Calculated properties

We ran GGA-PBEsol on planar-constrained hexagonal h-AlN with 8.33% of the cations replaced by La (in-plane lattice fixed to that of wurtzite (0001) at -3% biaxial strain, one Al$_{44}$La$_{4}$N$_{48}$ special quasirandom structure) (remark: the same calculation in HSE06 missed its lab check) and found that its theoretical band gap (counting any defect levels) is 1.99 eV.
When an isolated [110] wire in vacuum, 0.45 nm in diameter, of Nb [Im$\bar{3}$m] (4 atoms per unit cell, T = 300 K, transport along the wire axis) is calculated with PBEsol + non-self-consistent spin-orbit coupling on rescaled r2SCAN geometries (remark: not checked against measurements; the k-mesh may miscount a channel; run without spin, though it may be magnetic), the ballistic conductance at E − E$_{F}$ = -0.2 eV is 5.36 G₀, the ballistic conductance at E − E$_{F}$ = -0.1 eV is 5.88 G₀, the ballistic conductance at E − E$_{F}$ = +0.1 eV is 4.31 G₀ and the ballistic conductance at E − E$_{F}$ = +0.2 eV is 3.90 G₀.
We ran HSE06 (partly with r2SCAN force constants) + T-matrix and Boltzmann transport on a Cd substitutional on Si (Cd$_{Si}$) in 4H-SiC (4H, hexagonal silicon site, -2 charge state, electron-phonon scattering neglected, isotropic average) (remark: the same calculation in r2SCAN missed its lab check on dopants that give free carriers; the defect's scattering is probably a little low; from a small supercell, whose images affect the defect strongly) and found that its threshold defect concentration (10% decrease in lattice thermal conductivity κ$_{lat}$, 300 K) is 1e+18 cm^-3 and its threshold defect concentration (50% decrease in lattice thermal conductivity κ$_{lat}$, 300 K) is 4e+19 cm^-3.
When the step along [3-31] on the (110) surface of MoSi2 (C11b structure, unreconstructed, one layer high, from the vicinal (4 3 -3) surface with terraces 7.9 Å wide) is calculated with GGA-PBEsol (remark: the same calculation in r2SCAN+rVV10 missed its lab check), the E$_{step}$ per period along the step is 1119 meV and the ledge energy per unit length is 143.1 meV/Å.
We ran PBEsol on HSE06 geometries on the model's 6 O atoms bonded to one Ga, one In and one Zn in the amorphous InGaZnO4 in a stack of a-SiO$_{2}$/a-InGaZnO$_{4}$ stack (model 2) (remark: atoms' shifts narrowly missed their lab check; one small model of the interface) and found that its avg. initial-state O 1s CLS vs. mean BE in the a-InGaZnO$_{4}$ interior is -0.20 eV, its initial-state O 1s XPS shift (minimum, referenced to the average peak position inside the amorphous InGaZnO$_{4}$ film) is -0.48 eV and its maximum initial-state O 1s core-level shift relative to the mean line inside the amorphous InGaZnO$_{4}$ is 0.02 eV.
When Ta(CH$_{3}$)$_{3}$Cl$_{2}$* + AlH$_{2}$* → Ta(CH$_{3}$)$_{3}$Cl* + AlH$_{2}$Cl* on Al$_{3}$Ta(110) (Al termination) is calculated with harmonic transition-state theory on rev-vdW-DF2 (remark: this method missed its lab check on barriers; the path may rise further; only an estimate, as no saddle converged), the 300 °C reverse rate constant per site at unit coverages, log10(k/s⁻¹) is -7.4.
When a Ga atom (bonded to 4 O; 3.74 Å from the defect) at an O vacancy holding one H (charge +1; as H on metal; the missing O was bonded to 1 Ga and 2 Zn; nearest metals Ga at 1.7 Å, Zn at 2.0 Å, Ga at 3.0 Å, Zn at 3.1 Å and Ga at 3.7 Å) in low-density a-InGaZnO$_{4}$ model with ρ = 5.53 g·cm⁻³ is calculated with r²SCAN (remark: not checked against measurements; a learned potential made the glass; without the cell's charged background, about 0.2 eV higher per unit of positive charge; with the core hole its sign may differ), the Ga 1s XPS binding energy shift (initial-state approximation) referenced to the mean of all Ga sites in the defect-free film is -0.26 eV and the initial-state Ga 1s core-level binding energy shift relative to the same atom in the defect-free structure is 0.26 eV.
We ran ωB97M-V/SMD//B3LYP-D4 on the aqueous-phase hydrolysis of the Si-C linkage by H$_{3}$O⁺ in the Si(OH)F$_{2}$-CH$_{3}$ cluster representing a low-κ organosilicate dielectric (extra explicit waters: 3, etchant: 1 M, mechanism: associative) (remark: this method missed its lab check; probably too high, as the hydronium must stay beside the bond) and found that its ΔG‡ component at 25 °C from the electronic energy in vacuum is 126.9 kJ mol⁻¹, its continuum solvation component of the Gibbs free energy barrier at 25 °C is 11.6 kJ mol⁻¹, its ZPE contribution to ΔG‡ at 25 °C is -1.4 kJ mol⁻¹, its thermal enthalpy contribution to the Gibbs free energy of activation at 25 °C is -2.8 kJ mol⁻¹ and its -TΔS term in the Gibbs free energy barrier at 25 °C is 57.0 kJ mol⁻¹.
We ran harmonic transition-state theory on RPBE//rev-vdW-DF2 on CHCO(ads) → CH(ads) + CO(ads) on Ir(111) and found that its log10 k$_{fwd}$ (s⁻¹) at 200 °C is 9.6, its log10 k$_{fwd}$ (s⁻¹) at 300 °C is 10.3, its log10 k$_{fwd}$ (s⁻¹) at 400 °C is 10.8 and its 300 °C reverse rate constant per site at unit coverages, log10(k/s⁻¹) is -2.4.
We ran B2GP-PLYP-D3(BJ)//ωB97X-D3(BJ) on the gas-phase dissociative ionization e⁻ + SnBr4 → SnBr3⁺ + Br + 2 e⁻ (remark: not checked against measurements) and found that its thermochemical reaction threshold ΔE(0 K) is 11.15 eV.
We ran HSE06 (relaxed in HSE06) + transition-state theory with r2SCAN prefactors on V_O defect in amorphous In-Ga-Zn oxide, In/Ga/Zn = 2/1/1 (averaged across samples) (remark: a learned potential made the glass; not checked against measurements) and found that its E$_{a}$(D) of the defect (q = +2, 100–400 °C) is 1.27 eV.
When monoclinic (P21/c) HfO2 with Gd on 12.5% of the cation sites, Ce on 6.25% of the cation sites and compensating vacancies on 3.12% of the O sites (stress-free, one quasi-random Hf26Gd4Ce2O62 cell) is calculated with GGA-PBEsol, the tr(ε^S)/3 (static, relative) is 19.2, the lowest principal static dielectric constant at constant strain is 17.2, the middle principal static relative permittivity at fixed strain is 19.1 and the maximum principal value of the clamped static dielectric tensor (constant strain) is 21.3.